Computed values

With HSE06 (partly with r²SCAN force constants) + T-matrix and Boltzmann transport, we obtain for F on C's site in 4H-SiC (space group P63mc) (4H polytype, hexagonal (h) C site, charge +1, F relaxed off the site, no free-carrier scattering, 1e20 defects/cm³, averaged over directions) (remark: the same calculation in r2SCAN missed its lab check on dopants that give free carriers; from a small supercell, whose images affect the defect strongly) a lattice thermal conductivity at 300 K with defect scattering from the mass difference only of 456 W/m·K.